{"formula": "Ti₂Sb₃Se₂S₂(001) slab", "sg": "No. 2", "xc": "r2SCAN+D4", "WF [eV]": 5.50}
{"formula": "Zn2SiO4", "sg": "I-42d", "xc": "r2SCAN+rVV10", "vertical energy gap from the conduction band edge to the next band up [eV]": 3.94, "closest approach in energy of the top valence band to the next lower band around the VBM [eV]": 0.02, "smallest principal effective mass of holes [m0]": 4.24, "hole effective mass in the heaviest direction [m0]": 8.51, "splitting between the spin-up and spin-down valence band maxima [eV]": 0.00, "energy separation between the highest and second-highest valence bands at the VBM k-point [eV]": 0.15}
{"formula": "mercuric chromate", "sg": "No. 63", "xc": "HSE", "calculated Eg^dir [eV]": 2.73}
{"formula": "Gd16Ti15O45(BO3)", "sg": "P1", "xc": "r2SCAN+U", "ρ_calc [g/cm3]": 7.02, "formation energy ΔEcp relative to the most competing phases [meV per atom]": 22}
{"formula": "Sc₉Sb₃N₈", "sg": "No. 164", "xc": "GGA-PBEsol", "formation energy per atom [eV atom⁻¹]": -1.72}
{"formula": "CsCl-type YIr", "xc": "r²SCAN", "ρ_calc [g/cm3]": 11.69, "formation energy ΔEcp relative to the most competing phases [meV per atom]": 1, "energy of cohesion [eV atom⁻¹]": 6.48, "DOS at the Fermi level [per eV per atom]": 0.24}
{"formula": "MgBe₃Te₄", "sg": "No. 115", "xc": "an optimally tuned hybrid (PBE-based, with a spin-orbit correction)", "calculated energy difference ΔEg between the smallest direct and fundamental band gaps using the optimally tuned (OT) hybrid [eV]": 0.00}
{"formula": "ordered Hg₀.₅Cd₀.₅Te₀.₅S₀.₅", "sg": "No. 160", "xc": "r2SCAN+rVV10", "magnetic moment [μB/atom]": 0.00}